With r2SCAN+rVV10, we obtain for CsScV₂S₇ [#5] a volume of 26.0 Å³/atom. Calculations on C34H22F4 [P-1] with r2SCAN+rVV10 shifted to the HSE06 gap yield an onset of direct absorption at 1 per μm of 2.86 eV, a computed onset above band gap of 0.12 eV, an onset of direct absorption at 10 per μm of 2.92 eV, a direct absorption at 589 nm of 0.00 per μm and an efficiency of an ideal solar cell 0.5 μm thick by direct absorption of 6.0 %.